DFT results

Crystal & Symmetry & System & Functional & Remark & Result \\
\hline
Si2N2O (disilicon dinitride oxide) & #36 & nearest-neighbor H_i–P_Si pair, charge 0, C1 symmetry, local vibrational mode: the highest of 4, mainly a stretch of P-H & r2SCAN & - & anharmonic fundamental wavenumber (along this mode alone) 2251 cm-1; anharmonic first-overtone wavenumber 4424 cm-1; anharmonic fundamental wavenumber (with D in place of H) 1631 cm-1; anharmonic H/D wavenumber ratio 1.380; anharmonic change of the wavenumber (from the harmonic one) -3.6 % \\
amorphous Ga-Zn oxide (Ga:Zn = 1:5) & - & O atom (bonded to 2 Ga and 2 Zn at 1.84 to 2.13 Å), defect-free, quenched sample 1 & r2SCAN with semicore states & such values missed their lab check; a learned potential made the glass & quadrupole coupling C_Q of ¹⁷O 0.71 MHz \\
[Fe(C2H3O2)(H2O)5]2+ = [Fe(C2H3O2)(OH)(H2O)4]+ + H+ (aqueous) & - & ligand, in any protonation state: acetate & ωB97M-V/SMD//B3LYP-D4 with 12 explicit outer waters & this method missed its lab check; the method's mean absolute error on like measurements is 1.6 log units & pKa at 25 °C 1.6; standard Gibbs energy of reaction at 25 °C 9.0 kJ/mol \\
reaction Ti(CH2)* → Ti* + CH2* on Si-terminated TiSi(210) (axes b < c < a) & - & - & harmonic transition-state theory on r2SCAN+rVV10//rev-vdW-DF2 & the same calculation in rev-vdW-DF2 missed its lab check on barriers & log10 of the forward rate constant in s⁻¹ (200 °C) 8.1; log10 of the forward rate constant in s⁻¹ (300 °C) 9.0; log10 of the forward rate constant in s⁻¹ (400 °C) 9.7; log10 of the backward rate constant in s⁻¹ (300 °C, per site at unit coverages) 11.3 \\
In2O3 (space group Ia-3) with 6.25% of the In atoms replaced by Ti (1.9×10²¹ cm⁻³) & - & ordered array of neutral impurities, 6 nearest-neighbor O, pure host's r2SCAN lattice, local symmetry 2, spin-orbit coupling neglected & HSE06 on r2SCAN geometries & this method missed its lab check; another form is close in energy, and other methods may prefer it & calculated change in the band gap on doping (between the host-like band edges) 0.002 eV \\
β-Si3N4 & P63/m & P on Si's site, net spin 0 μB at charge +1 and 1 μB at charge 0 & DD-r2SCAN & one charge is never the lowest (negative U) & transition level above valence band (+1/0) 5.28 eV; transition level below conduction band (+1/0) 1.67 eV \\
the gas-phase protolysis Si(CH3)3(N(CH3)2) + N2H4 → Si(CH3)3(NHNH2) + HN(CH3)2 & - & - & transition-state theory with Eckart tunneling on PW6B95-D3(BJ)//ωB97X-D3(BJ) & the same calculation in ωB97M-V missed its lab check on rates & log10 of the rate constant in cm³ molecule⁻¹ s⁻¹ (100 °C, high-pressure limit) -33.3; log10 of the rate constant in cm³ molecule⁻¹ s⁻¹ (200 °C, high-pressure limit) -29.5; log10 of the rate constant in cm³ molecule⁻¹ s⁻¹ (300 °C, high-pressure limit) -27.0; log10 of the rate constant in cm³ molecule⁻¹ s⁻¹ (400 °C, high-pressure limit) -25.2 \\
SiI3CH2CHCH2* dissociation into CH2CHCH2* and SiI3* on the Ni/Si-terminated NiSi(111) surface & - & - & harmonic transition-state theory on r2SCAN+rVV10//rev-vdW-DF2 & the same calculation in rev-vdW-DF2 missed its lab check on barriers & log10 of the forward rate constant in s⁻¹ (200 °C) -1.8; log10 of the forward rate constant in s⁻¹ (300 °C) 1.0; log10 of the forward rate constant in s⁻¹ (400 °C) 3.0; log10 of the backward rate constant in s⁻¹ (300 °C, per site at unit coverages) -13.0; log10 of the reaction probability per collision from the gas (300 °C) -0.8 \\
an extra Li atom in amorphous TaN & - & relaxed from the largest voids, mean over sites & r2SCAN & a learned potential made the glass & Bader charge of Li (at the easiest hop's saddle) 0.85 e; Bader volume of Li (at the easiest hop's saddle) 2.9 Å³; magnetic moment of Li (at the easiest hop's saddle) 0.0 μB; distance from Li to its nearest atom (at the easiest hop's saddle) 1.88 Å \\
low-density amorphous InGaZnO4 (4.75 g/cm³) & - & In atom (bonded to 5 O; 3.81 Å from the defect) at an O vacancy holding one H (charge -1; as H on metal; the missing O was bonded to 2 In and 1 Ga; nearest metals Ga at 1.6 Å, In at 2.3 Å, Ga at 3.3 Å, In at 3.6 Å and In at 3.7 Å) & r2SCAN & not checked against measurements; a learned potential made the glass; metals trap two of the electrons, and in HSE06 such forms are almost never as stable as charge +1; without the cell's charged background, about 0.2 eV higher per unit of positive charge; with the core hole its sign may differ & initial-state In 1s binding-energy shift (relative to its element's mean in the defect-free film) -0.23 eV; initial-state In 1s binding-energy shift (relative to the same atom without the defect) -0.27 eV \\
SiO on Ni-terminated delta-Ni2Si(100) (axes b < a < c) & - & - & RPBE//rev-vdW-DF2 & the same calculation in rev-vdW-DF2 missed its lab check on binding energies & harmonic free energy of adsorption at 10 Pa (200 °C) -0.60 eV; harmonic free energy of adsorption at 10 Pa (300 °C) -0.35 eV; harmonic free energy of adsorption at 10 Pa (400 °C) -0.11 eV \\
isolated Kr⁰–Lu⁰ atom pair & - & lowest-energy state found, with respect to the isolated atoms & scalar-relativistic r2SCAN & not checked against measurements & interaction energy (3.75 Å apart) 0.016 eV \\
indium zinc oxide (amorphous, 1 In per 3 Zn) & - & O atom (bonded to 2 In and 2 Zn; 3.28 Å from the defect) at an O vacancy holding one H (charge -1; as H on metal; the missing O was bonded to 1 In and 3 Zn; nearest metals In at 1.4 Å, Zn at 1.8 Å, Zn at 2.1 Å, Zn at 2.7 Å and Zn at 3.3 Å) & LAK on r2SCAN geometries & such values missed their lab check; a learned potential made the glass; it may ionize in a larger cell; metals trap two of the electrons, and in HSE06 such forms are almost never as stable as charge +1; the sign means little, as η is near 1 & quadrupole coupling C_Q of ¹⁷O 2.31 MHz \\
amorphous In-Ga-Zn oxide (In:Ga:Zn = 1:2:1) & - & O atom (bonded to 1 In, 1 Ga and 2 Zn; to 1 Ga and 2 Zn without the defect; 3.78 Å from the defect) at an O vacancy holding one H (charge -1; as H on metal; the missing O was bonded to 1 In, 2 Ga and 1 Zn; nearest metals Zn at 1.8 Å, In at 2.2 Å, Ga at 2.4 Å, Ga at 3.1 Å and Zn at 3.4 Å) & HSE06 on r2SCAN geometries & such values missed their lab check; a learned potential made the glass; it may ionize in a larger cell; metals trap two of the electrons, and in HSE06 such forms are almost never as stable as charge +1 & quadrupole coupling C_Q of ¹⁷O 3.95 MHz \\
vacant O site in amorphous In–Ga–Zn oxide (In:Ga:Zn = 2:3:1) & - & Δμ = 0 relative to ½O2, E_F = CBM, sample 6 with 174 atoms & HISS & a learned potential made the glass; not checked against measurements; the highest saddle's energy is only estimated; a lower path may be missing & lowest formation energy plus long-range migration barrier (charge +2) 4.93 eV \\
gaseous FeBr(CO)4 & - & name: bromotetracarbonyliron & B2GP-PLYP-D3(BJ)//ωB97X-D3(BJ) & not checked against measurements & vertical ionization energy 8.99 eV \\
3R-MoS2 & R3m & Fe on Mo's site & r2SCAN+rVV10 with HSE06 band edges & this method missed its lab check on levels & zero phonon line (electron capture at charge 0) 0.77 eV; relaxation energy (electron capture at charge 0) 0.08 eV; mean phonon energy (electron capture at charge 0) 28 meV; lower bound on the Huang Rhys factor (electron capture at charge 0) 3.0; classical barrier to nonradiative capture (electron capture at charge 0) 1.39 eV; emission width at 300 K (electron capture at charge 0) 0.16 eV \\
monoclinic ZrO2(-111) hydroxylated to 4.5 bridged OH groups/nm² & - & N atom (bonded to 2 H and C, and to Zr of the surface; donating an H bond to O) of intact adsorbed aniline, coverage 0.75 × 10¹⁴ cm⁻² & PBEsol ΔSCF on r2SCAN+rVV10 geometries & its lab check passed, but had no case like this; a bond of the surface opens & core-level N 1s binding energy (from the vacuum level of the adsorbate-free surface, calibrated to one measured line) 404.39 eV \\
gaseous ReCl & - & - & r2SCAN-D4//PBE0-D3(BJ) & a ground state's spin is unsure & energy of the septet relative to the quintet -30.8 kJ/mol \\
an isolated pair of neutral Pb and Bi atoms & - & lowest electronic state found, the interaction energy over the bare nuclei's repulsion & scalar-relativistic r2SCAN & not checked against measurements; lacks spin-orbit coupling, which matters here & screening function (1.2 Å apart) 0.00230; screening function (1.3 Å apart) 0.00162; screening function (1.4 Å apart) 0.00114; screening function (1.5 Å apart) 0.000803; screening function (1.6 Å apart) 0.000560; screening function (1.8 Å apart) 0.000257 \\
diamond cubic elemental silicon & - & nearest-neighbor N_Si–B_Si pair, charge -1, spin 1/2, about C3v symmetry, nucleus: Si with 4 Si at 2.36 to 2.38 Å, 3.78 Å from the atom with the most spin, mean of 6 alike & HSE06 & sensitive to the k-mesh & net spin on the atom (in its Voronoi cell) 0.011 electrons; net s spin on the atom (in its PAW sphere) 0.001 electrons; net p spin on the atom (in its PAW sphere) 0.003 electrons \\
F-43m InAs with [Mg_In] = 1.1×10²¹ cm⁻³ (6.25% of In sites) & - & periodically arranged neutral impurities, cell dimensions from r2SCAN+rVV10 for the undoped crystal, no spin-orbit interaction & LAK on r2SCAN geometries & the same calculation in HSE06 missed its lab check & rise of the absorption edge 0.654 eV; optical effective mass of the holes 0.545 m_e; unscreened plasma energy 1.68 eV \\
gaseous SiH2Br2⁺ & - & doublet, cation of: dibromosilane & ωB97X-D3(BJ) & - & Si-H distance (center to ligand) 1.463 Å; Si-Br distance (center to ligand) 2.242 Å; Br-Si-Br angle 80 degrees; Br-Si-H angle 112 degrees; H-Si-H angle 121 degrees \\
a-Ta2O5 (4.7 OH/nm²) & - & reaction O-H* + Hf(MeCp)2Me2 → O-Hf(MeCp)2Me* + CH4 (Hf(MeCp)2Me2 = dimethylbis(methylcyclopentadienyl)hafnium), 1.27 nm² surface unit cell & r2SCAN+rVV10 & this method missed its lab check on barriers; one patch of a glass that a learned potential made; the saddle covers only part of the step; the slab has a lower form & activation barrier (from the adsorbed state) 0.40 eV; transition-state energy (relative to the separated reactants) -1.05 eV \\
the gas-phase ligand exchange ZrCl4 + Si2H6 → ZrHCl3 + SiH3SiH2Cl & - & - & ωB97M-V//ωB97X-D3(BJ) & - & Eckart tunneling factor at the highest transition state (100 °C) 1; Eckart tunneling factor at the highest transition state (200 °C) 1; Eckart tunneling factor at the highest transition state (300 °C) 1; Eckart tunneling factor at the highest transition state (400 °C) 1 \\
Si at the coincidence interface of Cu(111) with Ta-terminated trigonal Ta2N(0001) & - & one solute atom per 0.72 nm², matched at 13:9 surface cells, rotated by 13.9°, Ta2N strained by -1.2% and -1.2% & RPBE & the same calculation in r2SCAN missed its lab check; an idealized interface, with no sites tried inside the Ta2N; the conductor would break within itself first & Rice-Wang change in the work of separation per solute atom (negative if embrittling) (solute on the Cu fracture surface) 0.23 eV \\
amorphous multicomponent oxide with In, Ga and Zn cations in a mole ratio of 3:1:1 & - & In atom (neighbours O at 2.11, 2.12, 2.15, 2.18 and 2.24 Å; nearest metal Ga at 3.00 Å; 2.11 Å from the defect) at an O vacancy (charge +1; the missing O was bonded to 3 In; nearest metals In at 2.0 Å, In at 2.1 Å, In at 2.3 Å, In at 3.3 Å and Ga at 3.6 Å) & HSE06 on r2SCAN geometries & a learned potential made the glass; it may ionize in a larger cell; this form is never the stable one in HSE06 & net s spin on the atom (in its PAW sphere) 0.044 electrons; net p spin on the atom (in its PAW sphere) 0.029 electrons; net d spin on the atom (in its PAW sphere) 0.009 electrons \\
solid Ta(C9H20N3)(NMe2)4 (C9H20N3 has SMILES CCN=C([N-]C(C)(C)C)N(C)C) & - & 4 formula units per primitive cell of the P21/c molecular crystal & rev-vdW-DF2 & this method missed its lab check on differences between like compounds; melting and decomposition are ignored; this method overstates metal-organics' vapor pressures, on average over tenfold; this functional's sublimation energies depend on the pseudopotentials & log10 of the vapor pressure in Pa (25 °C) -4.8; log10 of the vapor pressure in Pa (125 °C) 0.6; log10 of the vapor pressure in Pa (175 °C) 2.4; log10 of the vapor pressure in Pa (225 °C) 3.8; sublimation temperature at a vapor pressure of 1 Torr 441 K \\
orthorhombic germanium(II) selenide & - & point defect La_Ge & HSE06 & a further charge may be stable; this method missed its lab check & highest stable charge 1 e; lowest stable charge 0.00 e \\
tetragonal (P42/nmc) ZrO2 with Sn on 37.5% of the cation sites & - & stress-free, one quasi-random Zr20Sn12O64 cell & r2SCAN+rVV10 & not checked against measurements & shortest edge of the pseudocubic cell 5.070 Å; middle edge of the pseudocubic cell 5.079 Å; longest edge of the pseudocubic cell 5.343 Å \\
α-quartz silicon(IV) oxide & #154 & nearest-neighbor S_O–C_Si pair, charge state 0 & r2SCAN & such values missed their lab check; the frozen core may make Si's shifts 10 to 20% too large & initial-state Si 2p binding-energy shift from the perfect crystal (one atom 2.6 Å from the defect's centre) 0.07 eV; initial-state Si 2p binding-energy shift from the perfect crystal (one atom 2.9 Å from the defect's centre) 0.31 eV; initial-state Si 2p binding-energy shift from the perfect crystal (one atom 3.1 Å from the defect's centre) 0.29 eV; initial-state Si 2p binding-energy shift from the perfect crystal (one atom 3.3 Å from the defect's centre) 0.32 eV \\
step in which adsorbed Rh(CH2CHCH2)(CO)2 and adsorbed H react to give adsorbed Rh(CO)2 and adsorbed CH3CHCH2 on Rh(211) & - & - & RPBE//rev-vdW-DF2 & the saddle is only one stage's, and another may be higher; DFT didn't follow the whole path & activation barrier from the separately adsorbed reactants 0.90 eV \\